First-principles data

Q: What does r²SCAN give for CdZnS2 (Pna21, no. 33)?
A: The average QTAIM charge of Cd is 0.94 e, the average QTAIM charge of Zn is 0.97 e and the average QTAIM charge of S is -0.96 e.

Task: estimate the r²SCAN result for CaAg4In (F-43m, no. 216).
Answer: average QTAIM charge of Ca 1.40 e, average QTAIM charge of Ag -0.33 e and average QTAIM charge of In -0.07 e

Task: estimate the r²SCAN result for Ba3UO6 (P21/c, no. 14).
Answer: theoretical direct band gap 2.47 eV and theoretical Eg (with SOC) 2.04 eV

Task: estimate the r²SCAN result for TiVRhAl (F-43m, no. 216).
Answer: modulus of rigidity (G) 107 GPa, Young's modulus 266 GPa, transverse contraction ratio 0.24, ρ_calc 6.54 g/cm³, B 173 GPa and universal anisotropy index A^U 0.16

Q: What does r2SCAN+U give for iron(III) phosphite (Fe2(HPO3)3) (P63/m, no. 176)?
A: The energy offset ΔE to the next same-spin valence band is 0.00 eV.

Task: estimate the r²SCAN result for Ag2InGa3 (R-3m, no. 166).
Answer: absorption cross section per unit volume of a small sphere in water from 400 to 700 nm 5.2 μm²/μm³ and absorption cross section per unit volume of a small sphere in water from 700 to 1350 nm 1.6 μm²/μm³

Q: What does r²SCAN give for Pd2CuAu (R-3m, no. 166)?
A: The average QTAIM charge of Pd is -0.10 e, the average QTAIM charge of Cu is 0.25 e and the average QTAIM charge of Au is -0.05 e.

Task: estimate the r²SCAN result for BaPdCuSn2 (I-4m2).
Answer: Pd quadrupolar coupling constant CQ (absolute value) 37.3 MHz, max. NQR freq. (Pd) 11.2 MHz, Vzz(Cu) 0.35 ×10²¹ V/m², η of the EFG at Cu 0.00, Cu quadrupolar coupling constant CQ (absolute value) 1.87 MHz and max. NQR freq. (Cu) 0.933 MHz